DFT results

| crystal | space group | system | method | remark | result |
|---|---|---|---|---|---|
| Ga-Zn-O in the amorphous phase (Ga:Zn at. ratio 5:1) | - | Ga atom (bonded to 4 O; 3.34 Å from the defect) at an O vacancy holding two H (charge 0; as two H on metals; the missing O was bonded to 3 Ga; nearest metals Ga at 1.7 Å, Ga at 1.9 Å, Ga at 2.3 Å, Ga at 3.3 Å and Ga at 3.4 Å) | LAK on r2SCAN geometries | such values missed their lab check; a learned potential made the glass | C_Q(⁷¹Ga) 28.1 MHz |
| CH2* → CH* + H* step on Al-terminated D0₂₃-ZrAl3(110) | - | - | harmonic transition-state theory on optB88-vdW//rev-vdW-DF2 | the same calculation in rev-vdW-DF2 missed its lab check on barriers | lg(k_fwd/s⁻¹) at 200 °C 1.6; lg(k_fwd/s⁻¹) at 300 °C 3.6; lg(k_fwd/s⁻¹) at 400 °C 5.0; log10 of the backward rate constant in site⁻¹ s⁻¹ at 300 °C and unit coverages 5.7 |
| fluorinated bixbyite In2O3(111), F areal density 3.4 × 10¹⁴ cm⁻² | - | reaction In(OiPr)* + 2 F* → In vacancy + InF2(OiPr)(g) at a top In atom (originally bonded to 3 O and 3 F), in-plane supercell area: 1.78 nm2 | RPBE//r2SCAN+rVV10 | not checked against measurements | energy to desorb the etch product 3.74 eV |
| dissociation of adsorbed Ti(CH3) into adsorbed Ti and adsorbed CH3 on the mixed Si/Ti-terminated Ti5Si3(0001) surface | - | - | harmonic transition-state theory on RPBE//rev-vdW-DF2 | the program warned about an electronic state | lg(k_fwd/s⁻¹) at 200 °C 4.9; lg(k_fwd/s⁻¹) at 300 °C 6.3; lg(k_fwd/s⁻¹) at 400 °C 7.2; log10 of the backward rate constant in site⁻¹ s⁻¹ at 300 °C and unit coverages 4.1 |
| o-hafnium dioxide | Pca2_1 | Sc replacing Hf, q = +1, S = 1, approximate C1 symmetry | PBEsol on HSE06 geometries | a lower, rearranged state exists; the electron may be partly the host's own | net unpaired spin on all hafnium atoms combined -0.06 electrons; net unpaired spin on all oxygen atoms combined 2.07 electrons; net unpaired spin on all scandium atoms combined -0.02 electrons |
| silicon | Fd-3m | gold on the silicon site at the undissociated screw dislocation, Burgers vector 1/2⟨110⟩, line along ⟨110⟩, core structure: glide set, reconstructed with a double period, one defect per 15.4 Å of line | r2SCAN | this method missed its lab check | dislocation binding energy for a Fermi level 0.21 eV above the valence band maximum, positive if attractive 1.57 eV; dislocation binding energy for a Fermi level 0.57 eV above the valence band maximum, positive if attractive 1.64 eV |
| monoclinic HfO2(001) on amorphous SiO2 | - | Hf atom (bonded to 5 O at 1.90 to 2.19 Å; 2.1 Å from the defect's centre; 1.7 Å into the monoclinic HfO2 from the interface) at an O vacancy (charge 0; 3.5 Å into the monoclinic HfO2 from the interface) in a stack | HSE06 ΔSCF | atoms' shifts narrowly missed their lab check; one small model of the interface; the frozen core made Hf's shifts 21% too large in test molecules | Hf 4f BE shift vs. the mean BE inside defect-free m-HfO2 -1.16 eV |
| gallium(III) nitride | - | Mg replacing Ga next to Li replacing Ga, charge -1, spin 1, about Cs symmetry, nucleus: Ga with 4 N at 1.92 to 1.96 Å, 5.13 Å from the atom with the most spin | DD-PBE0 on HSE06 geometries | the isotropic part lacks core polarization | isotropic hf interaction constant a of ⁶⁹Ga -45.8 MHz; dipolar hyperfine coupling T(⁶⁹Ga) (A∥ = A_iso + 2T) 1.22 MHz |
| low-cristobalite SiO2(101) (single-silanol coverage: 4.9 nm⁻²) | - | band of the Si-O stretch of OH bonded to Hf and Si (mixed with the motion of the slab's own bonds; one mode per cell) at the reacting site after the step B-O-H* + HfCl4 → B-O-HfCl3* + HCl (earlier: BCl3 binds at O-H and loses Cl as HCl, then H2O replaces the grafted group's Cl with OH, releasing HCl (twice)), slab model with a cell area of 1.6 nm² | r2SCAN+rVV10 | the product may have lower forms | mean bond length ⟨r⟩ of the stretching bonds 1.657 angstrom; Cartesian IFC between the bonded atoms in the bond direction 21.1 eV/Å²; proportion of the band due to the named motion 59 % |
| RuOF3I + HI → RuOF2I2 + HF (gas-phase protonolysis) | - | - | ωB97M-V//ωB97X-D3(BJ) | - | Eckart transmission coefficient for the highest-energy transition state at 100 °C 1.5; Eckart transmission coefficient for the highest-energy transition state at 200 °C 1.3; Eckart transmission coefficient for the highest-energy transition state at 300 °C 1.2; Eckart transmission coefficient for the highest-energy transition state at 400 °C 1.1 |
| cubic yttrium(III) oxide | - | Al replacing Y next to Al replacing Y, ground-state structure at each charge state q | HSE06 | not checked against measurements | (0/−) defect level above the top of the valence band 5.22 eV; pressure coefficient of the (0/-1) transition level relative to the valence band maximum 38 meV/GPa; pressure coefficient of EC − ε(0/-1) -9 meV/GPa |
| CH2C adsorbed on the (10-11) facet of Ni2Al3 with Al as the terminating layer | - | - | rev-vdW-DF2 | this method missed its lab check | energy of formation from CH4(g) and H2(g) 1.67 eV |
| deprotonation of aqueous [Ce(HO2)(H2O)7]³⁺ to give [Ce(O2)(H2O)7]²⁺ and H⁺ | - | ligand, in any protonation state: peroxide | ωB97M-V/SMD//B3LYP-D4 with 12 explicit outer waters | this method missed its lab check; the method's mean absolute error on like measurements is 1.6 log units | acid ionization constant (pK_a) at 25 °C -2.1; ΔrG⦵(25 °C) -12.0 kJ/mol |
| HCl adsorbed on Si-terminated MnP-type RhSi(011) (axes b < a < c) precovered with 8.8 Cl per nm² | - | 1.58 nm² cell | rev-vdW-DF2 | - | minimum bond length from adsorbed-species chlorine to surface rhodium 2.60 angstrom; adsorbate Cl–H bond length 1.35 angstrom |
| amorphous In-Ga-Zn oxide (In:Ga:Zn = 3:1:1) | - | In atom (bonded to 5 O; 2.79 Å from the defect) at interstitial H (charge -1; as a hydroxyl; nearest metals In at 2.7 Å, In at 2.7 Å, In at 2.7 Å, In at 2.8 Å and Ga at 3.1 Å) | r2SCAN | not checked against measurements; a learned potential made the glass; metals trap two of the electrons, and in HSE06 such forms are almost never as stable as charge +1; includes a lasting rearrangement of the glass; without the cell's charged background, about 0.2 eV higher per unit of positive charge; with the core hole its sign may differ | In 1s BE shift (initial state only) vs. mean In BE of the defect-free film 0.24 eV; initial-state contribution to the In 1s binding energy shift, referenced to the same atom with no defect present 0.23 eV |
| surface reaction SiH2Cl2* → SiH2Cl* + Cl* on silicon-terminated CoSi2(111) precovered with 3.6 CO/nm² | - | periodic surface cell of 1.12 square nanometres | harmonic transition-state theory on r2SCAN+rVV10//rev-vdW-DF2 | the same calculation in rev-vdW-DF2 missed its lab check on clean surfaces' barriers | lg(k_fwd/s⁻¹) at 200 °C 2.3; lg(k_fwd/s⁻¹) at 300 °C 4.0; lg(k_fwd/s⁻¹) at 400 °C 5.2; log10 of the backward rate constant in site⁻¹ s⁻¹ at 300 °C and unit coverages 0.9; log10 of the probability of reaction per impinging gas molecule at 300 °C, provided the layer does not block it -8.1 |